When a Zn-for-Al substitution (Zn_Al) (12-fold site) in Al8 Fe4 Hf1 (I4/mmm) (site fraction 1/32) is calculated with r²SCAN, the electronic density of states near the Fermi level (within about 0.4 eV) is 0.444 states/eV per atom, the degree of spin polarisation around E_F is -25.15 %, the total spin magnetic moment of the cell is 25.68 Bohr magnetons and the largest atomic spin magnetic moment is 1.957 Bohr magnetons.
We ran HSE06 on neutral interstitial Rh (Rh_i) in Ca2 Ge4 Pd3 Rh1 (P-4m2) (supercell size: 40 atoms) and found that its electronic density of states near the Fermi level (within about 0.4 eV) is 0.352 states/eV per atom.
When a Ni-for-Au substitution (Ni_Au) in Au1 C1 Ir1 Y2 (P4/mmm) (x_Ni = 25%) is calculated with rev-vdW-DF2, the electronic density of states near the Fermi level (within about 0.4 eV) is 0.412 states/eV per atom.
When a Sc-for-Zr substitution (Sc_Zr) (8-fold site) in Pb3 Zr5 (P63/mcm) (site fraction 1/20) is calculated with HSE06, the electronic density of states near the Fermi level (within about 0.4 eV) is 0.482 states/eV per atom.
We ran PBEsol on neutral interstitial As (As_i) in As1 Au1 Sr1 (P-6m2) (supercell size: 36 atoms) and found that its electronic density of states near the Fermi level (within about 0.4 eV) is 0.175 states/eV per atom.
When Ga substituting for Zn in Mg5Zn4 (I4/mmm) (1 in 12) is calculated with LDA, the electronic density of states near the Fermi level (within about 0.4 eV) is 0.347 states/eV per atom.
We ran LDA on Co4 Fe6 Ni1 Pt1 (P4mm) and found that its electronic density of states near the Fermi level (within about 0.4 eV) is 1.054 states/eV per atom, its degree of spin polarisation around E_F is -67.32 % and its largest atomic spin magnetic moment is 2.955 Bohr magnetons.
We ran HSE12s on Heusler TiCu2Al and found that its electronic density of states near the Fermi level (within about 0.4 eV) is 0.320 states/eV per atom.